Calculated properties

1. the aqueous cleavage of the Si-Cl bond of Si(SiH3)3-Cl (a cluster model of silicon after a halogen's etch) by water, no further explicit waters, etchant at 1 mol/L, direct path with no adduct: B3LYP-D4/C-PCM (remark: this method missed its lab check) free-energy increase ΔG at 25 °C between the two states identified by ωB97M-V as setting the barrier 116.0 kJ/mol
2. first intermediate in the aqueous oxidation of the Ge-Si bond of Ge(OH)3-SiH3 (a cluster model of SiGe) by H2O2 with HF, 3 further explicit waters, etchant at 1 mol/L, its parts already together, multistep oxidation; at this point: with the bond whole: ωB97M-V/SMD//B3LYP-D4 Wiberg index of the scissile Ge–Si bond to the leaving group 0.47, IAO atomic charge at the Ge centre 0.99 e, IAO charge on the leaving Si 0.86 e
3. hexagonal lanthanum sesquioxide (#164), substitutional F impurity at the O site complexed with an O monovacancy (F<sub>O</sub>–V<sub>O</sub>), charge -2, spin 3/2, on the O site with 6 La at a mean 2.73 Å and the O site with 4 La at a mean 2.39 Å, about Cs symmetry, nucleus: La with 6 O at 2.41 to 2.86 Å, 3.69 Å from the atom with the most spin: PBEsol on HSE06 geometries (remark: the ground state is unsure) spin-up minus spin-down electron count in the atom's Voronoi cell 0.220 electrons
4. bare Mo(110), surface Mo atom (bonded to H and 10 Mo, and to C of the adsorbate; level with the adsorbate-free surface's top heavy atom; one of 2 alike) beside reacted NiCp2 (split into C10H9Ni (on Mo) and H (on Mo)), coverage 0.89 per nm²: PBEsol ΔSCF on r2SCAN+rVV10 geometries (remark: its lab check passed, but had no case like this; other products may be lower) Mo 3d5/2 core-level binding energy (CLBE, Fermi-level reference, aligned to one measured peak) 227.70 eV, E<sub>B</sub>(Mo 3d5/2) − E<sub>B</sub>(substrate Mo 3d5/2) -0.20 eV
5. m-zirconium(IV) oxide, substitutional Sr impurity at the Zr site (Sr<sub>Zr</sub>), charge -1, spin 1/2, about C1 symmetry, nucleus: Zr with 7 O at 2.05 to 2.26 Å, 6.83 Å from the atom with the most spin: DD-PBE0 on HSE06 geometries (remark: this charge is never the stable one; the isotropic part lacks core polarization) ⁹¹Zr anisotropic hyperfine coupling constant b (A∥ = a + 2b) -0.26 MHz
6. platinum dialuminide (#225), CaF2-type lattice under a superposed triaxial tension of 2 GPa, sheared in the (001) plane in the [110] direction, other stresses relaxed, referenced to the hydrostatic state: RPBE true shear stress τ at γ = 1.4% 0.62 GPa, true shear stress τ at γ = 3.5% 1.46 GPa, true shear stress τ at γ = 7% 2.97 GPa, true shear stress τ at γ = 10.5% 4.37 GPa
7. OH-terminated α-cristobalite SiO<sub>2</sub>(101) with 4.9 single Si-OH groups per nm², band of the Si-O stretch of OH bonded to Ru and Si (one mode per cell) at the reacting site after the step O-Ru(C5H5)(CO)2* + H2O → O-Ru(OH)(CO)2* + CpH (earlier: RuCpEt(CO)2 binds at O-H and loses Et as C2H6), computational cell 1.6 nm² in area: r2SCAN+rVV10 (remark: not checked against measurements; the product may have lower forms) infrared intensity I<sub>⊥</sub> (per cell, field perpendicular to the surface plane) 35 km/mol
8. interstitial H atom diffusing along the (10-12) twin boundary of WC-prototype TaN: GGA-PBEsol (remark: not checked against measurements) ΔE<sub>seg</sub> (reference: same defect in bulk TaN, negative = segregation favored) -1.33 eV
9. indium gallium oxide (amorphous, 3 In per 1 Ga), In atom (with a share of the trapped electrons; neighbours O at 2.15, 2.15, 2.20, 2.28 and 2.33 Å; nearest metal In at 2.96 Å; 3.13 Å from the defect) at interstitial H (charge -1; as a hydroxyl; nearest metals Ga at 2.4 Å, In at 2.6 Å, In at 2.7 Å, In at 2.8 Å and In at 2.9 Å): HSE06 ΔSCF on r2SCAN geometries (remark: not checked against measurements; a learned potential made the glass; metals trap two of the electrons, and in HSE06 such forms are almost never as stable as charge +1; includes a lasting rearrangement of the glass; without the cell's charged background, about 0.2 eV higher per unit of positive charge) ΔE<sub>B</sub>(In 3d) with respect to the pristine-film In average -0.56 eV
10. the gas-phase ion-pair formation e⁻ + La(vinyl)3 → La(vinyl)2⁺ + C2H3⁻ + e⁻: CCSD(T)//ωB97X-D3(BJ) (remark: not checked against measurements) thermodynamic threshold energy at 0 K 7.50 eV
11. tetragonal (P42/nmc) ZrO2 with Ag on 6.25% of the cation sites and compensating vacancies on 4.69% of the O sites, stress-free, one quasi-random Zr30Ag2O61 cell: r2SCAN+rVV10 (remark: this method missed its lab check) ΔE relative to the monoclinic phase 1.8 meV per formula unit
12. ruthenium monosilicide (#221), Rh interstitial defect (Rh<sub>i</sub>): PBEsol on r2SCAN geometries (remark: not checked against measurements) dissolution energy of Rh, referenced to bulk Rh 6.93 eV
13. hydroxylated α-Al2O3(0001), with 15.3 bridging OH per nm², reaction O-H* + O-SiCl3* → (O)2SiCl2* + HCl (later ligand exchange; following O-H* + SiCl4 → O-SiCl3* + HCl; the grafted Si is bonded to one O of the surface), 1.37 nm² cell: ωB97M-V//r2SCAN+rVV10 (remark: not checked against measurements) reaction energy to separated products at the most favourable site found 0.48 eV
14. clean diamond(100)-(2×1) surface with symmetric dimers, N atom (in C8H23HfN4; bonded to 2 C and Hf, and to C of the surface) of reacted Hf(NMe2)4 (split into C8H23HfN4 (on C) and H (on C)), surface coverage 0.99 nm⁻²: r2SCAN on r2SCAN+rVV10 geometries (remark: other products may be lower) ground-state Bader charge of N -1.10 e, Bader charge on N in the core-hole state, including the charge of the hole -1.11 e, adsorbate's uptake of Bader electrons in response to core ionisation (overstates the charge transfer) 0.48
15. LaF3(0001), reaction La(CF3COO)2* + F* → La vacancy + LaF(CF3COO)2(g) at a top La atom (originally bonded to 9 F), 1.33 nm² cell: r2SCAN+rVV10 (remark: not checked against measurements) E<sub>des</sub>(etch product) 6.57 eV
16. h-boron nitride (#194), substitutional Si impurity at the B site (Si<sub>B</sub>), total magnetization (μB): 0 for q = +1, 1 for q = 0: HISS (remark: one vibration describes it poorly; from an extrapolated curve; such barriers missed their lab check, and real ones can be far lower) classical electron capture barrier at charge +1 from the configuration coordinate diagram 0.03 eV, non-radiative electron-capture barrier by Marcus theory, starting from charge state +1 0.00 eV
17. the second transition state in the aqueous cleavage of the Si-O bond of Si(CF3)(OH)2-OSiH3 (a cluster model of a low-k film or a silane's monolayer) by water (helped by H3PO4), 3 further explicit waters, etchant at 1 mol/L, associative path; at this point: 2 H transfers: ωB97M-V/SMD//B3LYP-D4 Wiberg index of the scissile Si–O bond to the leaving group 0.67, IAO atomic charge at the Si centre 1.75 e, IAO charge on the leaving O -1.02 e
18. slab model of the monoclinic ZrO<sub>2</sub> (001) surface (P21/c, free-standing, 6 cation layers), 2×1 lateral cell (54 Å²), no adsorbates, 1 substitutional Sn at Zr sites, dopants in cation layer 1 from the surface: LDA on r2SCAN+rVV10 geometries (remark: not checked against measurements) solution energy (taking up rutile SnO2 and giving off monoclinic ZrO2) 0.179 eV per Sn, doping-induced shift of the dopant-side vacuum level relative to the far-side vacuum level 0.26 eV
19. HF<sub>2</sub>⁻-mediated aqueous cleavage, with NH<sub>4</sub>⁺, of the Si-Si bond of Si(OH)<sub>2</sub>-Si on a cage edge, in a ten-atom silicon cluster model capped with H mimicking a (100) face, extra explicit H2O: 3, etchant: 1 mol/L, preassociated, mechanism: associative: LC-ωPBE-D3(BJ)/SMD//B3LYP-D4 (remark: this method missed its lab check; the change with temperature is unreliable) log10 of the Eyring rate constant per bond (s⁻¹) at 80 °C and 1 M preassociated etchant 2.2
20. the reaction Al(CH3CH(CH2)CH3)F2* → AlF2* + CH3CH(CH2)CH3* on Al/Ru-terminated RuAl(110): harmonic transition-state theory on rev-vdW-DF2 (remark: this method missed its lab check on barriers) lg(k<sub>fwd</sub>/s⁻¹) at 200 °C 11.6, lg(k<sub>fwd</sub>/s⁻¹) at 300 °C 11.8, lg(k<sub>fwd</sub>/s⁻¹) at 400 °C 11.9, log10(k<sub>rev</sub>/s⁻¹) at 300 °C, per site at unit coverages 9.5, log10 of the reactive uptake coefficient per gas-surface collision at T = 300 °C 0.0
21. gaseous Sb(OH)(OiPr)2, name: hydroxodiisopropoxoantimony: ωB97M-V//ωB97X-D3(BJ) (remark: not checked against measurements) vertical IE 9.55 eV, adiabatic ionisation potential (AIP) 8.92 eV, AEA 0.37 eV, anion vertical detachment energy 2.10 eV
22. amorphous phase of In-Ga-Zn-O with 1:1:2 cation stoichiometry, O atom (neighbours Ga at 1.79 Å (which has 4 O), Ga at 1.80 Å (4 O)), defect-free quenched configuration #7, spectral broadening 1 eV, measured ZnO peak used as the energy calibration standard: LAK with a full core hole on r2SCAN geometries (remark: such values missed their lab check; a learned potential made the glass) leading-edge position of the O K-edge XAS at σ<sub>abs</sub> = 0.25 Mb 531.73 eV, O K-edge XAS centroid (528–548 eV) 538.30 eV, X-ray absorption peak energy E<sub>p</sub> (O K edge, 1st of 2 peaks) 534.5 eV, energy of the 2nd of 2 peaks in the O K-edge XANES 544.4 eV
23. nitrogen vacancy (V_N) in the vicinity of the SiO<sub>2</sub>/GaN(1-100) interface, distance from interface 1 into GaN = 1.7 Å, 4 bonds to Ga: HISS (remark: one site in one model; a metastable level in HSE06; includes a wider rearrangement of the stack; the same calculation in HSE06 missed its lab check) (0/-1) charge transition level above the VBM of GaN 3.47 eV
24. an O vacancy near the interface of SiO2 on Si3N4 (model 2), 0.6 Å into the amorphous SiO2 from interface 1, at a site bonded to 2 Si: HSE (remark: one site in one model) integrated spin density in charge state +1 1 Bohr magnetons, shortest Si···Si separation across the vacancy, charge state +1 3.49 Å, largest atomic Hirshfeld spin population, on Si, charge state +1 0.63 Bohr magnetons